Computed values

Compound; Space group; System; Functional; Remark; Result
MgCd5S6; P31m; -; PBEsol; -; "mean clamped-ion dielectric constant 5.749; static refractive index n(0) averaged over directions 2.398"
ordered Sn0.5Si0.5O2; #7; neutral vacancy on the Sn sublattice (V(Sn)), simulation box of 24 atoms; r2SCAN; -; "theoretical maximum gap around the Fermi energy 1.941 eV; theoretical E_gap (HOMO-LUMO) 0.318 eV"
zinc-blende gallium(III) antimonide; #216; substitutional Ge on the Ga site (Ge(Ga)), 1 out of 16; PBE+D3(BJ); doubtful: it includes the strain energy of another functional's geometry; ΔE_sub 1.02 eV
epsilon-indium(II) selenide; -; neutral vacancy on the Se sublattice (V(Se)) (site 1 of 2), 32-atom cell, Se-rich growth conditions; PBE+D4; doubtful: it includes the strain energy of another functional's geometry; ΔE_f 2.34 eV
FeCoNi; #156; (11-20) facet, 3.7 Å thin film; PBEsol; -; work function 4.46 eV
ordered PbS0.5Se0.5; #166; (11-20) facet, 4.3 Å thin film; PBE; -; valence band maximum below the vacuum level 4.83 eV
WTiMo2Te8; Pm; -; PBE+D3(BJ); -; N(E) within ~0.4 eV of E_F 0.432 states/eV per atom
scheelite lanthanum orthoniobate; -; neutral Ar in an interstitial position (Ar(i)), 24-site supercell, all Δμ = 0 relative to the elemental phases; PET-OMat-S (machine-learned potential); -; ΔE_f 4.70 eV
CoCu2; P-3m1; (0001) surface, 12.7 Å film; PBE; -; "mean NN distance 2.520 angstrom; film thickness (nucleus to nucleus) 10.50 angstrom; shortest interatomic contact 2.520 angstrom"
ordered Ta1.5Nb0.5CN; #139; -; r2SCAN; -; "N(E) within ~0.4 eV of E_F 0.368 states/eV per atom; ΔE_mix vs. P4/mmm Nb2CN and P4/mmm Ta2CN 3.738 meV atom⁻¹"
aluminium nitride; -; 2D form; PBEsol; -; "theoretical maximum gap around the Fermi energy 2.979 eV; theoretical E_gap (HOMO-LUMO) 2.979 eV"
titanium monoaluminide; #12; (0 1 0) facet, 13.2 Å thin film; r2SCAN; -; work function 3.44 eV
Mo3Al8; #12; neutral vacancy on the Al sublattice (V(Al)) (site 1 of 4), 33-atom cell, Al-rich growth conditions; PBEsol; -; ΔE_f 2.51 eV
TiNbVTaO8; #6; -; WC; -; "N(E) within ~0.4 eV of E_F 0.390 states/eV per atom; spin polarization near the Fermi level 45.95 %; highest spin moment of any atom 1.580 Bohr magnetons"
ordered Ge0.25Si0.75; #156; -; r2SCAN; doubtful: it includes the strain energy of another functional's geometry; ΔE_f 0.03 eV per atom
Ge4TeSe3; R3m; -; r2SCAN; doubtful: it relaxed to a cell whose proportions differ from the given one's by over 8%; "elastic stiffness constant C44 28.60 GPa; highest Γ-point phonon frequency of the simulation cell 188.7 cm⁻¹; ΔE_mix vs. R3m GeTe and R3m GeSe 14.92 meV atom⁻¹; Poisson's ratio ν_H in the Hill approximation 0.245; isotropic aggregate V_P 3.337 km/s; polycrystalline transverse sound velocity 1.940 km/s"
ordered Hf0.5Ti0.5GeSi; #5; (1 0 0) facet, 6.6 Å thin film; RPBE; -; N(E) within ~0.2 eV of E_F 0.588 states/eV per atom
ordered Ge0.125Si0.875; #215; neutral Cu in an interstitial position (Cu(i)), simulation box of 32 atoms; PBEsol; -; maximum host-atom displacement 0.061 angstrom
Sr2Ca2Bi2O; #44; (1 0 0) facet, 4.8 Å thin film; HSE06; -; conduction band minimum below the vacuum level 1.83 eV
Cd5HgS6; P3m1; neutral Hg-on-Cd antisite (site 3 of 5), 36-atom cell; PBEsol; -; "theoretical maximum gap around the Fermi energy 0.487 eV; theoretical E_gap (HOMO-LUMO) 0.487 eV"
ordered Sc0.6In0.4N; #12; -; PET-MAD-S 1.6 (machine-learned potential); -; average volume per atom 11.8 Å3/atom
TaWS3Se; #156; substitutional Bi on the Se site (Bi(Se)) (next to 3 W), 1 out of 6; rev-vdW-DF2; -; N(E) within ~0.4 eV of E_F 0.468 states/eV per atom
AsTaO4; Pnna; -; PBE; -; average volume per atom 13.8 Å3/atom
Cd2ZnS2Se; #119; (1 0 0) facet, 8.1 Å thin film; WC; -; valence band maximum below the vacuum level 5.74 eV
ordered BaHg0.5Zn0.5O2; #123; neutral vacancy on the Hg sublattice (V(Hg)), +2% biaxial strain in the (001) plane of the ordered structure, 32-atom supercell, referenced to the pure elements; PBEsol; doubtful: it includes the strain energy of another functional's geometry; ΔE_f 1.54 eV
NaAg4Br5; C2/m; (100) surface, 6.0 Å film; PBE; -; conduction band minimum below the vacuum level 4.66 eV
Cd2HgTe3; #119; neutral vacancy on the Te sublattice (V(Te)) (next to 2 Cd and 2 Hg), simulation box of 30 atoms; HSE06@PBE; -; "theoretical maximum gap around the Fermi energy 1.412 eV; theoretical E_gap (HOMO-LUMO) 1.412 eV"
ordered Mg0.5Zn0.5Te; #26; (1 1 0) facet, 7.8 Å thin film; LDA; -; conduction band minimum below the vacuum level 3.76 eV
WSeTe; #156; neutral Te-on-Se antisite defect (Te(Se)) (site 3 of 4), 36-site supercell, all Δμ = 0 relative to the elemental phases; rev-vdW-DF2; -; ΔE_f 0.70 eV
cubic boron monoarsenide; #216; neutral vacancy on the B sublattice (V(B)), 54-atom cell, B-rich growth conditions; PBE; doubtful; ΔE_f 2.03 eV
ilmenite-type lithium metatantalate; #148; -; MACE-MPA-0 (machine-learned potential); -; elastic stiffness constant C44 19.36 GPa
ordered InAl0.5Ga0.5O3; #146; -; LDA; -; bulk elastic modulus 211 GPa